r2SCAN meta-GGA run on AuBiCd2S4 (space group Cmmm, orthorhombic) finished: modulus of rigidity (G) = 19 GPa, E-modulus = 52 GPa
HSE06+D3 run on Cu2CdGeTe3Se (space group Cm) finished: HSE06 bulk modulus = 60 GPa, shear modulus calculated with the HSE06 hybrid functional = 23 GPa, elastic modulus E at the HSE06 level = 62 GPa, average acoustic velocity = 2.17 km s⁻¹, minimum shear modulus = 13.8 GPa